When Mg2Zn2S3Te (space group #25) is calculated with DFT-PBE, the energy of formation is -0.95 eV per atom.
When CsCl-type LiMg is calculated with DFT-PBE, the energy of formation is -0.07 eV per atom.
We ran DFT-PBEsol on a free-standing 2D crystal of IrO2 (iridium oxide) (remark: doubtful: it includes the strain energy of another functional's geometry) and found that its energy of formation is -0.59 eV per atom.
When PbSnSTe (space group #25) is calculated with SCAN (remark: doubtful: it includes the strain energy of another functional's geometry), the energy of formation is -0.34 eV per atom.
When NaNbO3 (sodium niobate) (space group #38) is calculated with DFT-PBEsol, the energy of formation is -2.57 eV per atom. In the lab, NaNbO3 (Pbcm) shows a formation enthalpy of -1315.9 kJ/mol, or -2.7277 eV/atom (298 K).
We ran DFT-PBEsol on VNbAsP (space group Imm2) and found that its energy of formation is -0.82 eV per atom.
When MgPtHgSi (space group #186) is calculated with PET-OMAD-S (machine-learned potential), the energy of formation is -0.43 eV per atom.
When CoNiGeSi (space group #31) ((2,2) superlattice) is calculated with DFT-PBE, the energy of formation is -0.39 eV per atom.
We ran DFT (r2SCAN) on Sn2Pb2Se2TeS (space group #123) ((1,1) superlattice) and found that its energy of formation is -0.46 eV per atom.
We ran MACE-MPA-0 (machine-learned potential) on Pt2Pd3 (space group Immm) and found that its energy of formation is -0.03 eV per atom.
We ran DFT (r2SCAN) on HfCrCN (space group P3m1) (remark: not the ground state; doubtful: it includes the strain energy of another functional's geometry) and found that its energy of formation is -0.57 eV per atom.
When Cu2In5Sn (space group #99) is calculated with DFT-PBEsol, the energy of formation is 0.04 eV per atom.
We ran DFT (r2SCAN) on In4AsPSb2 (space group #6) ((1,1) superlattice) and found that its energy of formation is -0.26 eV per atom.
When CoPdBiAs (space group Pmm2) is calculated with DFT-PBEsol, the energy of formation is -0.12 eV per atom.
When HfTiSiGe (space group #6) is calculated with DFT (LDA), the energy of formation is -0.79 eV per atom.
When TiWAl2Co2 (space group #44) ((1,1) superlattice) is calculated with DFT-PBE, the energy of formation is -0.31 eV per atom.